Calculated properties

Calculations on a sodium dopant on a silicon site (Na(Si)) in zincblende GeSi with r2SCAN yield a d_NN(Na–Ge) at q = 0 of 2.64 Å, an off-center displacement of Na (charge state 0) of 1.09 Å, a d_NN(Na–Ge) at q = -2 of 2.65 Å and an off-center displacement of Na (charge state -2) of 1.11 Å.